Computed values

| crystal | symmetry | functional | remark | mixing energy relative to CaBi and PtBi in the P63/mmc structure [meV atom⁻¹] |
|---|---|---|---|---|
| intermetallic CaPtBi2 | P-6m2 | r2SCAN meta-GGA | doubtful: the cell and its end members may not have kept one structure | 207.0 |